Calculated properties

LAK run on Y2SiGeO7 in P43, tetragonal (remark: doubtful: it includes the strain energy of another functional's geometry) finished: mixing energy relative to Y2Ge2O7 and Y2Si2O7 in the P43212 structure = 1.508 meV per atom